vdW-DF gives a thin film exposing the (100) face of intermetallic CoCuAl (about 7 Å thick, with Sn for the outermost Al) a vacuum work function of 4.18 eV. DFT (PBEsol) predicts that a freestanding sheet of tungsten molybdenum oxide (WMoO6) (Amm2) (2 layers) (remark: doubtful) has a vacuum work function of 7.99 eV. DFT (PBE) predicts that the (11-20) surface of Si2CGe (P3m1) (10.4 Å film) has a vacuum work function of 4.31 eV. DFT (PBEsol) predicts that the (11-20) surface of Mo2N (R-3m) (7.3 Å film) has a vacuum work function of 4.18 eV. When Mo2N (phase not stated) is measured, the work function is 5.33 eV. DFT-LDA gives a (001) slab of B20 CoSi (P2_13) (17.7 Å film) a vacuum work function of 4.76 eV. Experimentally, CoSi (P213) has a work function of 4.87 eV (polycrystal). DFT (PBE) gives a (100) slab of intermetallic RuNi (C2/m) (12.5 Å film) a vacuum work function of 4.83 eV. DFT (PBE) gives a (11-20) slab of intermetallic FePtNi2 (P-6m2) (7.9 Å film) a vacuum work function of 4.66 eV. DFT (PBE) predicts that a (100) slab of intermetallic PtCu6 (C2/m) (8.6 Å film) has a vacuum work function of 4.56 eV. DFT (PBE) gives the (001) surface of NiCu2 (Immm) (11.2 Å film) a vacuum work function of 4.59 eV. DFT (r2SCAN) gives a freestanding sheet of palladium niobium sulfide (PdNb2S6) (C2/m) (2 layers) a vacuum work function of 5.70 eV. PBE+D3(BJ) gives a freestanding sheet of Sb1 Se4 V1 (P2/m) (1 layer) a vacuum work function of 5.32 eV. rSCAN gives the (0001) surface of WMo3 (R-3m) (4.5 Å film) a vacuum work function of 4.01 eV. DFT (PBEsol) predicts that a (110) slab of lithium silver germanide (Li2AgGe) (Fm-3m) (8.7 Å film) has a vacuum work function of 3.44 eV. vdW-DF-cx predicts that a thin film exposing the (11-20) face of As1 P1 Ta2 (about 10 Å thick) has a vacuum work function of 4.21 eV. DFT (PBEsol) gives a (010) slab of Pt2Mo-type VNi2 (3.5 Å film) a vacuum work function of 4.70 eV. DFT (PBE) predicts that the (100) surface of rammelsbergite (NiAs2) (Pnnm) (11.8 Å film) has a vacuum work function of 4.72 eV.